Computed values

1. bare W(110), MoCl5 adsorbed on a full inhibitor layer of N,N-dimethylaniline (bound by PhNMe2 → C8H10N* + ½ H2; 2.0 per nm²), 1.48 nm² cell: transition-state theory on r2SCAN+rVV10 (remark: not checked against measurements; the adsorbed precursor is ionized, so this holds only at about one per cell; with estimated vibrations) Arrhenius activation energy of molecular desorption at 400 °C 2.64 eV, log10 of the pre-exponential factor for molecular desorption in s⁻¹ at 400 °C 16.8, log10[k_des,mol (s⁻¹)] at 250 °C -8.6, log10[k_des,mol (s⁻¹)] at 400 °C -2.9, log10[k_des,mol (s⁻¹)] at 550 °C 0.7
2. polar orthorhombic (Pca21) Hf0.5Zr0.5O2 with Co on 6.25% of the cation sites and compensating vacancies on 3.12% of the O sites, zero stress, one Hf15Zr15Co2O62 special quasirandom structure (SQS): r2SCAN mean static k value at fixed strain 23.6, long-axis (a) static dielectric constant, strain-clamped 20.4, κ along b (static, fixed strain) 24.7, static k value along the polar c axis at fixed strain 25.7
3. HF* on Al-terminated RuAl(100): detailed balance with unit sticking on optB88-vdW//rev-vdW-DF2 (remark: the same calculation in rev-vdW-DF2 missed its lab check on binding energies; some starts fell apart, so it may be short-lived) log10 of the desorption rate constant in s⁻¹ at 200 °C 10.9, log10 of the desorption rate constant in s⁻¹ at 300 °C 11.4, log10 of the desorption rate constant in s⁻¹ at 400 °C 11.7
4. Ga2O3 in the amorphous phase, O atom (bonded to 4 Ga at 1.93 to 2.17 Å), defect-free, melt-quenched sample 3: HSE06 on r2SCAN geometries (remark: such values missed their lab check; a learned potential made the glass) electric quadrupole coupling constant C_Q of the O-17 nucleus 3.46 MHz
5. proton bound to O at the head-to-tail 90° domain wall on (101) in tetragonal PbTiO3, +1 charge state, defect on the (0.5, 0, 0.5) site of the nonpolar parent phase's unit cell, one defect for every 89 Å² of wall: r2SCAN+rVV10 (remark: not checked against measurements; the periodic cell distorts the wall's potential step; uncorrected for its images' field, which can attract the wall) defect–domain-wall binding energy (positive = attractive) 0.110 eV, absolute energy difference between the two domains 0.000 eV
6. amorphous InGaZnO4 of low density (5.53 g/cm³), In atom (bonded to 4 O; to 5 O without the defect; 2.51 Å from the defect) at an O vacancy holding one H (charge -1; as H on metal; the missing O was bonded to 4 In; nearest metals In at 1.9 Å, In at 2.0 Å, In at 2.5 Å, In at 2.7 Å and Ga at 3.6 Å): LAK on r2SCAN geometries (remark: such values missed their lab check, which had only other elements; a learned potential made the glass; metals trap two of the electrons, and in HSE06 such forms are almost never as stable as charge +1; includes a lasting rearrangement of the glass) ¹¹⁵In quadrupolar coupling constant C_Q 269 MHz
7. LiNbO3-type lithium tantalate, Sn dopant on a Ta site: r2SCAN with HSE06 band edges + a polaron self-interaction correction (remark: such peaks were too low in GaN; this method missed its lab check on levels) emission peak energy for radiative electron capture in charge state 0 2.85 eV
8. gaseous TaH4, name: tantalum tetrahydride: ωB97M-V//ωB97X-D3(BJ) Ta 5d component of the MO hosting the attached electron after geometry relaxation of the anion 99 %, r_rms (added-electron orbital, anion at its optimized geometry) 1.4 Å
9. the aqueous cleavage of the Ge-O bond of Ge(OH)3-OGe(OH)3 (a cluster model of GeO2) by acetic acid, 3 further explicit waters, etchant at 1 mol/L, associative path: ωB97M-V/SMD//B3LYP-D4 (remark: this method missed its lab check) G_rel of the reactant complex (RC) at 25 °C, with the infinitely separated reactants set to zero 10.6 kJ mol⁻¹, Gibbs energy of activation Δ‡G for TS1 measured from the isolated reactants (formation of the Ge-O bond, 25 °C) 48.4 kJ mol⁻¹, Gibbs free energy of the first intermediate (adduct) relative to the separated reactants at 25 °C 29.3 kJ mol⁻¹, relative free energy of the second transition structure (H transfer) at 25 °C, with the sum of the isolated reactants set to zero 35.3 kJ mol⁻¹, Gibbs free energy of the second intermediate (adduct) relative to the separated reactants at 25 °C 30.9 kJ mol⁻¹, relative Gibbs energy of TS3 (Ge-O scission, 25 °C, separated reactants = 0) 41.6 kJ mol⁻¹
10. Cl⁻ formation from gaseous NiCl2(OH2) by electron-induced ion-pair dissociation, leaving NiCl(OH2)⁺: r2SCAN-D4//ωB97X-D3(BJ) (remark: not checked against measurements; an electronic state is unsure) thermochemical reaction threshold ΔE(0 K) 7.87 eV
11. amorphous In-Ga-O with In:Ga = 1:1, In atom (bonded to 6 O; 3.98 Å from the defect) at an O vacancy holding two H (charge 0; as two H on metals; the missing O was bonded to 1 In and 2 Ga; nearest metals Ga at 1.9 Å, Ga at 2.0 Å, In at 2.2 Å, In at 3.5 Å and Ga at 3.7 Å): LAK on r2SCAN geometries (remark: such values missed their lab check, which had only other elements; a learned potential made the glass) ¹¹⁵In quadrupolar coupling constant C_Q -219 MHz
12. O-vacancy defect near the interface of an amorphous HfO2 film on amorphous In3GaZn2O8, 2.0 Å into the amorphous HfO2 from interface 1, total charge +2, reaction: H in the O vacancy + H on a nearby anion → the vacancy + H2: HSE06 + transition-state theory with a kT/h prefactor (remark: one path at one site in one model; not checked against measurements) log10 of the zero-point-energy-corrected forward reaction frequency in Hz (s⁻¹) at 125 °C 7.2, log10 of the zero-point-energy-corrected forward reaction frequency in Hz (s⁻¹) at 400 °C 9.8, log10(k_rev/s⁻¹) with zero-point energy correction at 125 °C 10.1, log10(k_rev/s⁻¹) with zero-point energy correction at 400 °C 11.5
13. gaseous HfI3⁺, singlet, cation of: hafnium triiodide: ωB97X-D3(BJ) harmonic vibrational wavenumber (mode 1 of 6, in increasing order) 42 cm^-1, harmonic vibrational wavenumber (mode 2 of 6, in increasing order) 52 cm^-1, harmonic vibrational wavenumber (mode 3 of 6, in increasing order) 54 cm^-1, harmonic vibrational wavenumber (mode 4 of 6, in increasing order) 217 cm^-1, harmonic vibrational wavenumber (mode 5 of 6, in increasing order) 264 cm^-1, harmonic vibrational wavenumber (mode 6 of 6, in increasing order) 265 cm^-1
14. isolated system of one neutral manganese atom and one neutral rubidium atom, lowest-lying state found, central collision (b = 0), energy in the centre-of-mass frame: scalar-relativistic r2SCAN (remark: not checked against measurements) r_min at 1 eV 2.405 Å, r_min at 3 eV 1.996 Å, r_min at 10 eV 1.616 Å, r_min at 30 eV 1.324 Å, r_min at 100 eV 1.037 Å, r_min at 300 eV 0.805 Å
15. amorphous In-Ga-Zn oxide (In:Ga:Zn = 5:1:3), O atom (bonded to 2 In and 2 Zn; 3.75 Å from the defect) at an O vacancy (charge +2; the missing O was bonded to 2 In and 1 Zn; nearest metals Zn at 2.0 Å, In at 2.4 Å, In at 2.5 Å, In at 3.4 Å and In at 3.5 Å): LAK on r2SCAN geometries (remark: such values missed their lab check; a learned potential made the glass) electric quadrupole coupling constant C_Q of the O-17 nucleus -2.06 MHz
16. diamond cubic Si in Fd-3m, B on Si's site next to Zn on Si's site, charge 0, spin 1/2, about Cs symmetry, nucleus: Si with 4 Si at 2.35 to 2.36 Å, 3.79 Å from the atom with the most spin, mean of 2 alike: HSE06 (remark: the ground state is unsure; probably depends on the cell's size; the isotropic part lacks core polarization) ²⁹Si A-tensor principal component of least magnitude -2.43 MHz, median-magnitude eigenvalue of A(²⁹Si) -2.51 MHz, ²⁹Si principal hyperfine coupling constant of largest magnitude -10.6 MHz
17. gaseous SiClBr, name: bromochlorosilylene: binary-encounter-Bethe (BEB) theory on Hartree-Fock orbitals with an ωB97M-V threshold (remark: not checked against measurements) ⟨σ_ion v⟩ for Maxwellian electrons at kT_e = 2 eV 3.1e-16 m³/s, ⟨σ_ion v⟩ for Maxwellian electrons at kT_e = 3 eV 2.6e-15 m³/s, ⟨σ_ion v⟩ for Maxwellian electrons at kT_e = 5 eV 1.6e-14 m³/s, ⟨σ_ion v⟩ for Maxwellian electrons at kT_e = 10 eV 8e-14 m³/s
18. amorphous oxide with a metal composition of In:Ga:Zn = 2:1:3, O atom (bonded to 3 In and 1 Zn; 3.12 Å from the defect) at an O vacancy holding one H (charge -1; as H on metal; the missing O was bonded to 1 In and 2 Zn; nearest metals Zn at 1.9 Å, Zn at 2.2 Å, In at 2.4 Å, In at 2.8 Å and Zn at 3.1 Å): r2SCAN (remark: such values missed their lab check; a learned potential made the glass; it may ionize in a larger cell; metals trap two of the electrons, and in HSE06 such forms are almost never as stable as charge +1) electric quadrupole coupling constant C_Q of the O-17 nucleus 2.58 MHz, electric field gradient asymmetry parameter 0.20
19. 4H-silicon carbide in #186, H interstitial defect adjacent to a B dopant on a C site, 4H polytype, charge -1, spin 1/2, on the quasi-cubic site of C, about Cs symmetry, nucleus: Si with 1 H at 1.68 Å, 3 C at 1.87 to 1.90 Å and 1 B at 1.98 Å, 1.68 Å from the atom with the most spin: r2SCAN on HSE06 geometries (remark: this charge is never the stable one; the isotropic part lacks core polarization) ²⁹Si a_iso -44.9 MHz, ²⁹Si anisotropic hyperfine parameter b (with A∥ = a + 2b) -4.89 MHz
20. Co in P63/mmc, free-standing 0.46 nm diameter [2-1-10] nanowire, 4 atoms per repeat: PBEsol (remark: not checked against measurements) energy per atom relative to the bulk crystal at 0 K 1.677 eV per atom, excess energy per unit nominal surface area at 0 K 3.01 J/m2
21. magnesium oxide in #225, sheared along [1-10] on (110), cell otherwise free to relax: r2SCAN (remark: past the first instability in r2SCAN) true (Cauchy) shear stress when sheared by 17.5% 14.5 GPa, true (Cauchy) shear stress when sheared by 21% 15.5 GPa, true (Cauchy) shear stress when sheared by 24.5% 15.9 GPa, true (Cauchy) shear stress when sheared by 28% 16.0 GPa, true (Cauchy) shear stress when sheared by 31.5% 15.5 GPa
22. α-quartz silica in #154, P dopant on a Si site adjacent to an As dopant on a Si site, charge -1, spin 1/2, about C1 symmetry, nucleus: O with 1 Si at 1.59 Å and 1 As at 1.82 Å, 1.82 Å from the atom with the most spin: HSE06 (remark: this charge is never the stable one) smallest-magnitude principal value of the ¹⁷O hyperfine tensor -0.65 MHz, oxygen-17 hyperfine interaction tensor eigenvalue with the middle absolute value -1.27 MHz, ¹⁷O principal hyperfine coupling constant (largest in magnitude) -21.3 MHz, core contribution to the ¹⁷O Fermi contact term 4.72 MHz
23. gas-phase dissociative ionization e⁻ + HfCl4(py) → HfCl4⁺ + pyridine + 2 e⁻, py: pyridine: PBE0-D3(BJ)//ωB97X-D3(BJ) (remark: not checked against measurements) thermochemical reaction threshold ΔE(0 K) 12.22 eV
24. gas-phase bond fission of ReOF4 yielding ReOF3 + F: ωB97M-V//ωB97X-D3(BJ) (remark: not checked against measurements) bond dissociation energy D_0 4.63 eV